- CePd2Zn3 (P6/mmm): PBEsol formation energy -0.53 eV/atom
- AlPrBaO4 (No. 107): SCAN+rVV10 formation energy -3.45 eV/atom
- ZnCd5S4Te2 (No. 156): LDA formation energy -0.54 eV/atom
- VTi8 (No. 139): PET-OMat-S (machine-learned potential) formation energy 0.09 eV/atom
- CuIr2LiO6 (No. 146): PBEsol formation energy -0.94 eV/atom
- Fe2MgB2 (No. 139): SevenNet-l3i5 (machine-learned potential) formation energy -0.17 eV/atom
- Ga3In2As2Sb3 (No. 44): r2SCAN formation energy -0.27 eV/atom
- Ca2PdIrIn (Pmmn), Pmmn order with 0% unlike pairs: r2SCAN formation energy -0.66 eV/atom
- Ag5Sn (R32): PBEsol formation energy -0.04 eV/atom
- SnIn2Se (No. 38): MACE-MPA-0 (machine-learned potential) formation energy -0.19 eV/atom
- RhNaS2 (No. 160): PET-OMAD-S (machine-learned potential) formation energy -0.79 eV/atom
- Cs4Au2PBi (No. 38): PBEsol formation energy -0.45 eV/atom
- Ru3Cr (No. 221): PBEsol formation energy 0.10 eV/atom
- CdHg3BeTe5 (R3m): MACE-MPA-0+D3(BJ) (machine-learned potential) formation energy -0.11 eV/atom
- ZrRuCoAl (F-43m): RPA@r2SCAN (remark: doubtful: it includes the strain energy of another functional's geometry) formation energy -0.61 eV/atom
- Sn2Pu (No. 65): PBEsol (remark: doubtful) formation energy -0.37 eV/atom
- PdGaCu2Zr8 (No. 89): PBEsol formation energy -0.30 eV/atom
- CdI2-type platinum(IV) selenide: TM (remark: doubtful: it relaxed to a cell whose proportions differ from the given one's by over 8%) formation energy -0.36 eV/atom
- Pd4Fe3Si (No. 139): PBEsol (remark: not the ground state) formation energy -0.14 eV/atom
- Ti5ZrC4 (No. 156): PET-OMAD-S (machine-learned potential) formation energy -0.74 eV/atom
- Zn3MgCsAs3 (No. 25): PET-MAD-S 1.6 (machine-learned potential) formation energy -0.53 eV/atom
- W2ZrHfC4 (No. 10): HSE06 formation energy -0.49 eV/atom
- Ru2ScZr2Mg (No. 107): vdW-DF (remark: doubtful: it includes the strain energy of another functional's geometry) formation energy -0.45 eV/atom
- MoHfSe4 (No. 8): PET-OMat-S (machine-learned potential) (remark: doubtful: it includes the strain energy of another functional's geometry) formation energy -0.81 eV/atom